Simulation summary

## AgAu8Cu2 in Cmmm
r²SCAN results
mean imaginary dielectric constant ε₂ due to interband transitions at wavelengths of 800 to 2500 nm: 40

## Ga9Ru5Sm2 in I4/mmm
r²SCAN results
mean imaginary dielectric constant ε₂ due to interband transitions at wavelengths of 800 to 2500 nm: 21

## ErRhSn in P-62m
r²SCAN results
mean imaginary dielectric constant ε₂ due to interband transitions at wavelengths of 800 to 2500 nm: 21

## tantalum arsenide in P-6m2
r²SCAN results
mean imaginary dielectric constant ε₂ due to interband transitions at wavelengths of 800 to 2500 nm: 18

## AlFe2Ti in P4/mmm
r²SCAN results
mean imaginary dielectric constant ε₂ due to interband transitions at wavelengths of 800 to 2500 nm: 28

## Sc6CrSb2 in P-62m
r²SCAN results
mean imaginary dielectric constant ε₂ due to interband transitions at wavelengths of 800 to 2500 nm: 25

## AuBa2Ge3 in Fmmm
r²SCAN results
mean imaginary dielectric constant ε₂ due to interband transitions at wavelengths of 800 to 2500 nm: 21

## Ca2HfZrP4 in P2/m
r²SCAN results
mean imaginary dielectric constant ε₂ due to interband transitions at wavelengths of 800 to 2500 nm: 8.8

## Ba2InSi3Zn4 in P-4m2
r²SCAN results
mean imaginary dielectric constant ε₂ due to interband transitions at wavelengths of 800 to 2500 nm: 19

## Ti2NbZnN in P4/mmm
r²SCAN results
mean imaginary dielectric constant ε₂ due to interband transitions at wavelengths of 800 to 2500 nm: 35

## Al4GaRhY in P4/mmm
r²SCAN results
mean imaginary dielectric constant ε₂ due to interband transitions at wavelengths of 800 to 2500 nm: 20

## Ta5GaSn2 in I4/mcm
r²SCAN results
mean imaginary dielectric constant ε₂ due to interband transitions at wavelengths of 800 to 2500 nm: 33

## S2SnY4 in Cmcm
r2SCAN+rVV10 results
mean imaginary dielectric constant ε₂ due to interband transitions at wavelengths of 800 to 2500 nm: 23

## PtS2Se4Ta2 in C2/m
r2SCAN+rVV10 results
mean imaginary dielectric constant ε₂ due to interband transitions at wavelengths of 800 to 2500 nm: 5.0

## Ag9Al2In in P4/mmm
r²SCAN results
mean imaginary dielectric constant ε₂ due to interband transitions at wavelengths of 800 to 2500 nm: 16

## Ca4H12Rh3 in Im-3m
r²SCAN results
mean imaginary dielectric constant ε₂ due to interband transitions at wavelengths of 800 to 2500 nm: 5.5

## Ba2Ga3Si in Fmmm
r²SCAN results
mean imaginary dielectric constant ε₂ due to interband transitions at wavelengths of 800 to 2500 nm: 11

## CoHf6Sb2 in P-62m
r²SCAN results
mean imaginary dielectric constant ε₂ due to interband transitions at wavelengths of 800 to 2500 nm: 30

## CaIr3P2 in C2/m
r²SCAN results
mean imaginary dielectric constant ε₂ due to interband transitions at wavelengths of 800 to 2500 nm: 22

## Cu3GaS4 in I-42m
r²SCAN results
mean imaginary dielectric constant ε₂ due to interband transitions at wavelengths of 800 to 2500 nm: 8.9

## ordered Ta0.8Nb0.2W in P4/mmm
r²SCAN results
mean imaginary dielectric constant ε₂ due to interband transitions at wavelengths of 800 to 2500 nm: 21

## CsCl-type InTm
r²SCAN results
mean imaginary dielectric constant ε₂ due to interband transitions at wavelengths of 800 to 2500 nm: 28

## Fe5IrRh4 in P4/mmm
r²SCAN results
mean imaginary dielectric constant ε₂ due to interband transitions at wavelengths of 800 to 2500 nm: 20

## CoGa2Ir2MnV2 in P-4m2
r²SCAN results
mean imaginary dielectric constant ε₂ due to interband transitions at wavelengths of 800 to 2500 nm: 31

## ordered Hf3In0.25Al0.75 in P4/mmm
r²SCAN results
mean imaginary dielectric constant ε₂ due to interband transitions at wavelengths of 800 to 2500 nm: 49

## CuSn4Y2 in Amm2
r²SCAN results
mean imaginary dielectric constant ε₂ due to interband transitions at wavelengths of 800 to 2500 nm: 38

## AgGa2Pd2 in P4/mbm
r²SCAN results
mean imaginary dielectric constant ε₂ due to interband transitions at wavelengths of 800 to 2500 nm: 19

## Y4AsS2 in C2/m
r²SCAN results
mean imaginary dielectric constant ε₂ due to interband transitions at wavelengths of 800 to 2500 nm: 21

## YSbS in P4/nmm
r²SCAN results
mean imaginary dielectric constant ε₂ due to interband transitions at wavelengths of 800 to 2500 nm: 4.1

## CuGePt2 in Fmmm
r²SCAN results
mean imaginary dielectric constant ε₂ due to interband transitions at wavelengths of 800 to 2500 nm: 35

## WPt5Zn4 in P4/mmm
r²SCAN results
mean imaginary dielectric constant ε₂ due to interband transitions at wavelengths of 800 to 2500 nm: 43

## NbSi2Zr2 in P4/mbm
r²SCAN results
mean imaginary dielectric constant ε₂ due to interband transitions at wavelengths of 800 to 2500 nm: 33